Simulation summary

With revPBE, we obtain for a substitutional Ga impurity at the Si site (Ga_{Si}) in Mn5Si3-type pentatitanium trisilicide (on 1 of 12 sublattice sites) a density of states within about 0.4 eV of the Fermi energy of 0.687 states/eV per atom.